Crystal, Space group, Case, Functional, ħω_min of the three P normal modes (frozen host) [meV], "P vibrational energy ħω (middle of three modes, frozen host lattice) [meV]", Energy of the highest of the three local vibrational modes of P in a frozen host lattice [meV]
RhSi, Pnma, "P trapped at a vacancy of Rh, P next to 5 Rh and 3 Si, one Si atom moved from its own site to a site of Rh", r²SCAN, 34, 41, 46